First-principles data

In₂S₄Se in No. 12 / rev-vdW-DF2 / hole mass (harmonic mean over directions): 1.274 m_e
Bi₂CaIn₂ in No. 194, La on the Ca site (LaCa), 1 out of 6 / DFT (PBEsol) (remark: doubtful) / substitution energy: 0.04 eV
Cl₂INa in No. 166, Te on the I site (TeI), 1 out of 7 / TASK / calculated gap between filled and empty levels: 0.876 eV
La₄N₂O₃ in No. 12, (010) face, film thickness 7.3 Å / hybrid DFT (HSE06) / calculated smallest direct gap: 2.325 eV
GeHf₂ in No. 189, neutral vacant Hf site (VHf) (11-fold site), supercell size: 27 atoms / hybrid DFT (HSE06) / density of states within about 0.4 eV of the Fermi level: 0.496 states/eV per atom
Ti₂ZnZr₃, (110) thin film, approximately 9 Å thick, with V on the outermost Ti sites / PBEsol+DMFT / largest lasting moment of a d shell in the paramagnet: 0.869 μB / largest instantaneous moment of a d shell: 2.203 μB / mass enhancement of the quasiparticles: 1.265
Ni₂Te₃Ti in No. 11, Nb on the Ti site (NbTi), 1 out of 4 / rev-vdW-DF2 / density of states within about 0.4 eV of the Fermi level: 0.773 states/eV per atom
Ge₂LaPtRh in No. 129 / DFT (PBEsol) / calculated band gap: 0.00 eV
BaF₅Ti in No. 15 / hybrid DFT (HSE06) / calculated widest gap near the Fermi level: 4.520 eV / calculated gap between filled and empty levels: 3.245 eV / largest spin moment on one atom: 0.909 μB
Ca₂LaO₆Ta in No. 148, Zr on the Ta site (ZrTa), 1 out of 7 / optB88-vdW (remark: doubtful: the moment doesn't fit the electron count, so bands are partly filled on this k-mesh) / net spin moment of the cell: 0.879 μB / largest spin moment on one atom: 0.072 μB
Mg₂Ni₃Si Laves phase, neutral antisite Ni on the Si sublattice (NiSi), supercell size: 24 atoms / r²SCAN+rVV10 / density of states within about 0.4 eV of the Fermi level: 0.590 states/eV per atom
Hf₃S₈Ti in No. 166 / HSEsol+SOC / calculated band gap: 1.24 eV